First-principles data

amorphous HfO₂ bearing 6.7 OH groups per square nanometer, C atom (bonded to 3 H and N; one of 4 alike) of intact adsorbed SiH2(NMe2)2, coverage 0.84 per nm² by r2SCAN ΔSCF on r2SCAN+rVV10 geometries (remark: its lab check passed, but had no case like this; one small patch, and a learned potential made the glass) -> C 1s core-level binding energy (CLBE, from the surface's pre-adsorption vacuum level, aligned to one measured peak) 290.14 eV